First-principles data

Sc₂GeO₅ in No. 141 was studied in mBJ, where its m_e* equals 0.78 mₑ. Within optB88-vdW, a neutral Cu vacancy (V_Cu) in BaCuZnAl in No. 160 (32-atom cell, chemical potentials of the pure elements) (remark: doubtful: it includes the strain energy of another functional's geometry) is found to have an E_f of 0.6 eV. SrCaAg₂O₄ in No. 2 was studied in DFT-LDA (remark: doubtful: it includes the strain energy of another functional's geometry), where its mixing enthalpy with respect to C2/m SrAgO₂ and C2/m CaAgO₂ equals 4.136 meV atom⁻¹. Pd substituting for Cu in GeCu2O4 in Fddd (1 in 8) was studied in DFT (PBEsol), where its cell spin magnetic moment equals 0.937 μB and its largest atomic spin magnetic moment equals 0.575 μB. Te on the I site (Te_I) (site 2 of 2) in a sheet of Bi₂SSeI₂ (1 out of 12) was studied in HISS (remark: doubtful), where its electron affinity (EA) equals 6.0 eV. Within hybrid DFT (HSE06), a neutral Ca antisite on the Y site (Ca_Y) in CaYAgS₃ in No. 11 (24-atom cell, chemical potentials of the pure elements) (remark: doubtful: it includes the strain energy of another functional's geometry) is found to have an E_f of 2.3 eV. Within MACE-MPA-0 (machine-learned potential), Ba₂IrRh₃Ga₁₀ in No. 8 is found to have a VRH shear modulus G of 26.23 GPa, a polycrystalline Young's modulus (Hill) of 66.98 GPa, a highest Γ-point phonon frequency of the simulation cell of 304.9 1/cm, a mixing enthalpy with respect to Immm BaIr₂Ga₅ and Immm BaRh₂Ga₅ of 1.466 meV atom⁻¹, a Poisson's ratio (Voigt–Reuss–Hill average) of 0.277 and a v_L (polycrystal) of 3.364 km/s. Within DFT (PBEsol), the (100) surface of PdAu2Al6 in Immm (4.2 Å film) is found to have a surface energy σ of 1.3 J/m². The (110) surface of Ag7Cu in P4/mmm (6.1 Å film) was studied in hybrid DFT (HSE06) (remark: doubtful: it includes the strain energy of another functional's geometry), where its surface energy σ equals 0.9 J/m². PtPd₃Au₂ in No. 123 was studied in DFT (r2SCAN), where its a-axis length equals 2.813 Å, its lattice constant c equals 11.98 Å, its D_calc equals 15.91 g/cc, its avg. NN distance r_NN equals 2.791 Å and its minimum atomic pair distance r_min equals 2.768 Å. Within DFT-LDA, Ba on the Mg site (Ba_Mg) (12-fold site) in MgB₇ in No. 74 (1 out of 4) is found to have a computed HOMO-LUMO energy gap ΔE_HL of 0.000 eV. a CsAsH(010) slab in No. 12 (14.1 Å thick layer) was studied in DFT (PBEsol), where its computed energy gap equals 0.3 eV. Within HISS, an ultrathin sheet of InGeS₃ in No. 12 (number of layers: 1) is found to have a computed energy gap of 2.1 eV. Within r²SCAN+SOC, a neutral Pt vacancy (V_Pt) (site 1 of 4) in WPt₉Cu₂ in No. 123 (48-atom cell, chemical potentials of the pure elements) (remark: doubtful: it includes the strain energy of another functional's geometry) is found to have an E_f of 1.2 eV. In₃GaAl₄Sb₃As₅ in No. 6 was studied in DFT (r2SCAN), where its computed energy gap equals 0.7 eV. Co₈Ni in No. 139 was studied in DFT (PBEsol), where its a-axis length equals 7.346 Å and its lattice constant c equals 3.473 Å.